1. Mn2TiSnO6 in R3: MACE-MPA-0 (machine-learned potential) minimum optical phonon frequency ω_min at the Γ point (imaginary modes negative) 136.9 cm⁻¹
2. CdI2-type MgI2 in P-3m1, +2.4% biaxial strain in the (0001) plane: r²SCAN+D3(BJ) minimum optical phonon frequency ω_min at the Γ point (imaginary modes negative) 65.68 cm⁻¹
3. macedonite (TiPbO3), +1.6% [110] uniaxial strain: r²SCAN minimum optical phonon frequency ω_min at the Γ point (imaginary modes negative) 86.07 cm⁻¹
4. SnZn6O7 in Imm2: MACE-MPA-0 (machine-learned potential) minimum optical phonon frequency ω_min at the Γ point (imaginary modes negative) 41.57 cm⁻¹
5. tetragonal SiS2 in I-42d, on the lattice of GeS2: PBEsol minimum optical phonon frequency ω_min at the Γ point (imaginary modes negative) 103.5 cm⁻¹
6. BiSbTe3, isolated sheet, in-plane strain: +3%, biaxial: SevenNet-0 (machine-learned potential) minimum optical phonon frequency ω_min at the Γ point (imaginary modes negative) 34.95 cm⁻¹
7. Mg2Sb3AsO12 in Cmm2, no. 35: MACE-MPA-0 (machine-learned potential) minimum optical phonon frequency ω_min at the Γ point (imaginary modes negative) 107.2 cm⁻¹
8. AlGaNP in P3m1, no. 156, (0001) biaxial strain, ε = -2%: LDA minimum optical phonon frequency ω_min at the Γ point (imaginary modes negative) 64.82 cm⁻¹
9. SiC in R-3m, no. 166: LDA minimum optical phonon frequency ω_min at the Γ point (imaginary modes negative) 193.0 cm⁻¹
10. TiO2 in Fm-3m, no. 225, with the lattice vectors of ZrO2: r²SCAN minimum optical phonon frequency ω_min at the Γ point (imaginary modes negative) -243.2 cm⁻¹
11. rutile GeO2 in P42/mnm: SevenNet-l3i5 (machine-learned potential) minimum optical phonon frequency ω_min at the Γ point (imaginary modes negative) 155.1 cm⁻¹
12. AlN in P63/mmc, no. 194: r²SCAN minimum optical phonon frequency ω_min at the Γ point (imaginary modes negative) 196.1 cm⁻¹, mean high-frequency relative permittivity 4.869, directionally averaged long-wavelength refractive index 2.207, optical birefringence (extraordinary minus ordinary) 0.034; vs measured: AlN (P63mc): electronic permittivity 4.6, refractive index 2.1 (infrared)
13. SnPt2Si in Pmc21, no. 26: PET-MAD-S 1.6 (machine-learned potential) minimum optical phonon frequency ω_min at the Γ point (imaginary modes negative) 12.10 cm⁻¹
14. MoSe2, isolated sheet, uniaxial strain ε_yy = +2.4%, y in-plane and ⊥ shortest lattice vector: LDA minimum optical phonon frequency ω_min at the Γ point (imaginary modes negative) 168.7 cm⁻¹
15. SnPb4Se5 in I4/mmm, no. 139: GFN1-xTB (tight binding) minimum optical phonon frequency ω_min at the Γ point (imaginary modes negative) -25.00 cm⁻¹
16. AlScCu2O4 in P-3m1, no. 164: PBEsol minimum optical phonon frequency ω_min at the Γ point (imaginary modes negative) 57.06 cm⁻¹, mean high-frequency relative permittivity 5.899, directionally averaged long-wavelength refractive index 2.429, optical birefringence (extraordinary minus ordinary) -0.245